When Be3Fe4Si3O12Se (space group P2) is calculated with r2SCAN+U, the mean Bader charge (Be) is 1.77 e, the mean Bader charge (Fe) is 1.38 e, the mean Bader charge (Si) is 3.32 e, the mean Bader charge (O) is -1.64 e and the mean Bader charge (Se) is -1.10 e.